First-principles data

With r²SCAN, we obtain for orthorhombic LaCr₂B₆ (Immm) (on the lattice of ThCr2B6) a mean nearest-neighbour (NN) spacing of 1.971 Å and a ⟨d⟩ from the La site to its 26 NNs of 3.056 Å.
Calculations on a 2D slab of ordered VSSe₀.₅Te₀.₅ with PBE yield a mean nearest-neighbour (NN) spacing of 2.437 Å, a thickness d from the bottommost to the topmost atom of 3.311 Å, a lattice constant a of 3.317 Å, a lattice parameter b of 5.750 Å and a ⟨d⟩ from the V site to its 6 NNs of 2.487 Å.
Calculations on trigonal ordered Mg₀.₅Zn₀.₅O (P3m1) (-3.6% biaxial strain in the (0001) plane, other dimensions held) with PBEsol yield a mean nearest-neighbour (NN) spacing of 1.925 Å, a shortest bond length from Zn to its first coordination sphere of 1.928 Å and a largest Zn–ligand distance in the first coordination shell of 1.939 Å.
Calculations on rhombohedral CdSnO₃ (R3̄) (on the lattice of CoSnO3) with PBEsol yield a mean nearest-neighbour (NN) spacing of 2.007 Å and a ⟨d⟩ from the Cd site to its 6 NNs of 2.217 Å.
With PBE, we obtain for hexagonal PdCd (P6̄m2) (on the lattice of AgCd) a mean nearest-neighbour (NN) spacing of 2.973 Å and a ⟨d⟩ from the Pd site to its 12 NNs of 3.027 Å.
Calculations on rhombohedral ordered Sc₀.₅Al₀.₅N (R3̄m) (+1% biaxial strain in the (10-10) plane, other dimensions held) with PBEsol yield a mean nearest-neighbour (NN) spacing of 2.116 Å, a shortest bond length from N to its first coordination sphere of 2.088 Å and a largest N–ligand distance in the first coordination shell of 2.205 Å.
With PBE, we obtain for a 2D slab of MoS₂ (+0.5% uniaxial strain along a shortest lattice vector) a mean nearest-neighbour (NN) spacing of 2.411 Å, a thickness d from the bottommost to the topmost atom of 3.122 Å, a shortest bond length from S to its first coordination sphere of 2.411 Å, a largest S–ligand distance in the first coordination shell of 2.415 Å and an in-plane lateral strain of -0.124 %.
Calculations on Al2NP (P3m1) (+4.5% shear strain between [0001] and [1-100]) with r²SCAN yield a mean nearest-neighbour (NN) spacing of 2.018 Å, a shortest bond length from P to its first coordination sphere of 2.235 Å and a largest P–ligand distance in the first coordination shell of 2.358 Å.
Calculations on trigonal MnMo₂CoGe₂ (P3m1) with PBEsol yield a mean nearest-neighbour (NN) spacing of 2.504 Å, a lattice constant a of 4.257 Å, a unit cell dimension c of 5.185 Å and a ⟨d⟩ from the Mo site to its 14 NNs of 2.781 Å.
Calculations on a sheet of HfSnSe4 with PBEsol yield a mean nearest-neighbour (NN) spacing of 2.672 Å, a thickness d from the bottommost to the topmost atom of 3.176 Å, a lattice constant a of 3.701 Å, a lattice parameter b of 6.653 Å and a ⟨d⟩ from the Se site to its 3 NNs of 2.693 Å.
With PBEsol, we obtain for CdZnS2 (P3m1) (+2% uniaxial strain along [0001], other dimensions held) a mean nearest-neighbour (NN) spacing of 2.392 Å, a shortest bond length from Cd to its first coordination sphere of 2.501 Å and a largest Cd–ligand distance in the first coordination shell of 2.541 Å.
Calculations on orthorhombic ordered Ba₀.₅Sr₀.₅Zr₀.₅Ti₀.₅O₃ (Pmmm) (-2.4% uniaxial strain along [010], other dimensions held) with PBE yield a mean nearest-neighbour (NN) spacing of 2.157 Å, a shortest bond length from Sr to its first coordination sphere of 2.816 Å and a largest Sr–ligand distance in the first coordination shell of 2.887 Å.
Calculations on monoclinic Al₃PAsSb (Cm) (+4.5% biaxial strain in the (001) plane, other dimensions held) with PBEsol yield a mean nearest-neighbour (NN) spacing of 2.501 Å, a shortest bond length from As to its first coordination sphere of 2.507 Å and a largest As–ligand distance in the first coordination shell of 2.567 Å.
Calculations on cubic LaSe (Fm3̄m) (on the lattice of LaS) with PBEsol yield a mean nearest-neighbour (NN) spacing of 2.903 Å and a ⟨d⟩ from the Se site to its 6 NNs of 2.903 Å.
With r²SCAN, we obtain for YB6 (Pm-3m) (+2.25% biaxial strain in the (111) plane, other dimensions held) a mean nearest-neighbour (NN) spacing of 1.849 Å, a shortest bond length from Y to its first coordination sphere of 3.002 Å and a largest Y–ligand distance in the first coordination shell of 3.071 Å.
Calculations on monoclinic ZrO₂ (P2₁/c) (+2% uniaxial strain along [010], other dimensions held) with PBEsol yield a mean nearest-neighbour (NN) spacing of 2.103 Å, a shortest bond length from O to its first coordination sphere of 2.071 Å and a largest O–ligand distance in the first coordination shell of 2.292 Å.
Calculations on trigonal Zn₂NCl (P3m1) (+2% biaxial strain in the (0001) plane, other dimensions held) with PBE+D3(BJ) yield a mean nearest-neighbour (NN) spacing of 2.070 Å, a shortest bond length from N to its first coordination sphere of 1.888 Å and a largest N–ligand distance in the first coordination shell of 2.043 Å.
Calculations on Mg2ZnO3 (I4/mmm) (+3% shear strain between [001] and [110]) with PBEsol yield a mean nearest-neighbour (NN) spacing of 2.105 Å, a shortest bond length from Zn to its first coordination sphere of 2.119 Å and a largest Zn–ligand distance in the first coordination shell of 2.132 Å.
With PBEsol, we obtain for trigonal Ga₂BAl₃N₆ (P31m) (+2% biaxial strain in the (0001) plane, other dimensions held) a mean nearest-neighbour (NN) spacing of 1.793 Å, a shortest bond length from Ga to its first coordination sphere of 1.961 Å and a largest Ga–ligand distance in the first coordination shell of 2.012 Å.
With PBEsol, we obtain for a 2D slab of BN (-1.5% biaxial strain in its plane) a mean nearest-neighbour (NN) spacing of 1.425 Å, a thickness d from the bottommost to the topmost atom of 0.000 Å, a shortest bond length from B to its first coordination sphere of 1.425 Å and a largest B–ligand distance in the first coordination shell of 1.425 Å.
Calculations on rhombohedral ordered Hf₀.₅Zr₀.₅NiSn (R3m) (+4.5% biaxial strain in the (11-20) plane, other dimensions held) with PBE yield a mean nearest-neighbour (NN) spacing of 2.700 Å, a shortest bond length from Sn to its first coordination sphere of 2.705 Å and a largest Sn–ligand distance in the first coordination shell of 2.794 Å.
Calculations on tetragonal SnCdS₂ (P4mm) (on the lattice of SnMgS2) with rev-vdW-DF2 yield a mean nearest-neighbour (NN) spacing of 2.620 Å and a ⟨d⟩ from the Cd site to its 4 NNs of 2.565 Å.
With PBEsol, we obtain for ilmenite TiFeO₃ (R3̄) (+6.75% shear strain between [1-100] and [0001]) a mean nearest-neighbour (NN) spacing of 1.912 Å, a shortest bond length from Fe to its first coordination sphere of 1.997 Å and a largest Fe–ligand distance in the first coordination shell of 2.267 Å.
Calculations on a sheet of HfZrVSe6 (+2% biaxial strain in its plane) with PBEsol yield a mean nearest-neighbour (NN) spacing of 2.680 Å and a shortest bond length from Se to its first coordination sphere of 2.602 Å.
With PBEsol, we obtain for a 2D slab of SnTe a mean nearest-neighbour (NN) spacing of 2.932 Å, a thickness d from the bottommost to the topmost atom of 3.307 Å, a lattice constant a of 4.291 Å, a lattice parameter b of 11.40 Å and a ⟨d⟩ from the Sn site to its 5 NNs of 3.077 Å.
Calculations on LaYOsMg (F-43m) (on the lattice of LuYOsMg) with PBEsol yield a mean nearest-neighbour (NN) spacing of 2.993 Å and a ⟨d⟩ from the La site to its 8 NNs of 2.993 Å.
Calculations on hexagonal Hf₇V (P6̄m2) (+2% biaxial strain in the (0001) plane, other dimensions held) with PBEsol (remark: doubtful) yield a mean nearest-neighbour (NN) spacing of 3.001 Å, a shortest bond length from V to its first coordination sphere of 2.811 Å and a largest V–ligand distance in the first coordination shell of 3.205 Å.
With PBE+D3(BJ), we obtain for monoclinic ordered MoS₁.₂₅Te₀.₇₅ (Pm) (+3% uniaxial strain along [010], other dimensions held) a mean nearest-neighbour (NN) spacing of 2.481 Å, a shortest bond length from Te to its first coordination sphere of 2.687 Å and a largest Te–ligand distance in the first coordination shell of 2.715 Å.
With PBEsol, we obtain for Ge3Si3N8 (Cc) (+1.5% shear strain between [010] and [001]) a mean nearest-neighbour (NN) spacing of 1.769 Å, a shortest bond length from Si to its first coordination sphere of 1.737 Å and a largest Si–ligand distance in the first coordination shell of 1.786 Å.
Calculations on tetragonal ordered HgSe₀.₂₅S₀.₂₅Te₀.₅ (P4/mmm) (on the lattice of Pb4SeSTe2) with r²SCAN yield a mean nearest-neighbour (NN) spacing of 3.164 Å and a ⟨d⟩ from the Hg site to its 6 NNs of 3.166 Å.
Calculations on cubic TlSrWNbO₆ (F4̄3m) (on the lattice of KSrWNbO6) with r²SCAN yield a mean nearest-neighbour (NN) spacing of 2.144 Å and a ⟨d⟩ from the Tl site to its 12 NNs of 2.821 Å.
Calculations on rhombohedral ScTiBiAlO₆ (R3) (+1.6% biaxial strain in the (0001) plane, other dimensions held) with PBEsol yield a mean nearest-neighbour (NN) spacing of 1.994 Å, a shortest bond length from Bi to its first coordination sphere of 2.296 Å and a largest Bi–ligand distance in the first coordination shell of 2.296 Å.